First-principles data

With r2SCAN+rVV10, we obtain for the reaction O-VO(OiPr)2* + H2O → O-V(OH)2(OiPr)2* (addition across a double bond; following O-H* + VO(OiPr)3 → O-VO(OiPr)2* + iPrOH; the grafted V is bonded to one O of the surface) on α-cristobalite SiO2(101) surface with a single-silanol density of 4.9 nm⁻² (1.63 nm² cell) (remark: not checked against measurements) an energy of adsorption before reaction, with negative values for bound states of -0.73 eV, a reaction energy from separated reactants to product of 0.13 eV and a ΔE_rxn from the separated reactants to the product, at the most favourable site found of 0.00 eV.

Calculations on the reaction Al(CH3)3(g) → Al(CH3)2* + CH3* (dissociative adsorption; Al(CH3)2 goes to the Ge rest atom and CH3 to the Ge adatom) at an adatom and the nearest rest atom (bare Ge and bare Ge) on unpassivated Ge(111)-2×2 surface with germanium adatoms (1.66 nm² cell) with RPBE//r2SCAN+rVV10 (remark: not checked against measurements) yield an energy of adsorption before reaction, with negative values for bound states of -0.09 eV and a reaction energy from separated reactants to product of -0.30 eV.